[LAK on r²SCAN geometries] amorphous InGaZnO4 with a low mass density of 5.24 g cm⁻³, O atom (bonded to 2 In and 2 Zn; 3.10 Å from the defect) at interstitial H (charge -1; as H on metal; nearest metals In at 1.8 Å, In at 1.9 Å, Zn at 2.8 Å, Zn at 3.0 Å and Zn at 3.3 Å) (remark: such values missed their lab check; a learned potential made the glass; usually not the lowest form at this charge; includes a lasting rearrangement of the glass): quadrupole coupling C_Q of ¹⁷O = -3.00 MHz